DFT (r2SCAN) run on Ga3Zr8Si5Te8(001) in P-4m2, tetragonal finished: surface energy = 0.07 J/m2
the RPA on formation and cohesion (on r²SCAN's orbitals) run on AlO(OH) in P63mc, hexagonal finished: formation energy by the RPA = -2.52 eV per atom, cohesive energy by the RPA = 5.14 eV per atom; vs experiment: AlO(OH) (boehmite, Cmcm): formation enthalpy = -998.5 kJ/mol (298 K)
DFT (r2SCAN) run on Hf6HgZn2C4Bi in P21/m, monoclinic finished: volume = 16.4 Å³/atom
HSE06+D3 run on AgI in P4/nmm, tetragonal finished: net magnetic moment = 0.00 μB/atom
DFT (r2SCAN) run on LiAsTeO6 in R3 finished: shear modulus = 130 GPa, Young's modulus = 303 GPa
r²SCAN+D4 run on Li3Zr2Ir4Te12 in P-3m1, trigonal finished: shear modulus = 29 GPa, Young's modulus = 73 GPa
PBE0 run on Tl11AuPa4F32 in P1, triclinic finished: volume = 20.3 Å³/atom
DFT (r2SCAN) run on TiTa3Si2(10-1) in P21/m, monoclinic finished: surface energy = 2.41 J/m2